When the reaction Hf(MeCp)2Me(OMe) → Hf(MeCp)2(OMe)* + Me* (Hf(MeCp)2Me(OMe) = methoxo(methyl)bis(methylcyclopentadienyl)hafnium) at a full inhibitor layer of 3-hexyne (bound by hexyne → C6H9* + ½ H2; 3.4 per nm²) on clean W(110) (slab cell with a surface area of 1.48 nm²) is calculated with r²SCAN+rVV10, the net Bader charge of the reacting W atom at the TS is 0.35 e, the net Bader charge of the reacting Hf atom at the TS is 2.15 e and the net Bader charge of the reacting C atom at the TS is -0.41 e. When the reaction MoCl5 → MoCl4* + Cl* at a full inhibitor layer of bis(dimethylamino)dimethylsilane (bound by SiMe2(NMe2)2 + 2 H* → SiC4H13N* + C2H7N; 2.0 per nm²), less one molecule per cell, on a-WO3 with 4.1 OH/nm² (W native oxide model) (slab cell with a surface area of 1.46 nm²) is calculated with r²SCAN+rVV10 (remark: an unconfirmed saddle; one patch of a glass that a learned potential made), the net Bader charge of the reacting W atom at the TS is 3.01 e, the net Bader charge of the reacting O atom at the TS is -1.07 e, the net Bader charge of the reacting Mo atom at the TS is 2.22 e and the net Bader charge of the reacting Cl atom at the TS is -0.56 e.